When a neutral missing Se atom (site 2 of 5) in trigonal Pt4S3Se5 (P3m1) (36-atom simulation cell, with respect to the elemental phases) is calculated with SevenNet-0 (machine-learned potential) (remark: doubtful: it includes the strain energy of another functional's geometry), the defect formation energy is 0.3 eV. We ran DFT-PBE on trigonal Na4TeSeO6 (P3) (remark: doubtful: it includes the strain energy of another functional's geometry) and found that its alloy formation enthalpy from the P321 parent compounds Na2TeO3 and Na2SeO3 is 0.849 meV atom⁻¹. When a sheet of monoclinic FeNi2Br6 (C2/m) (2 ML) is calculated with rev-vdW-DF2, the workfunction is 5.5 eV. When Ta substituting for W (site 1 of 2) in WSiC2 (P3m1) (1 in 8) is calculated with DFT-PBEsol, the density of electronic states g(E) within roughly 0.4 eV on either side of the Fermi level is 0.335 states/eV per atom.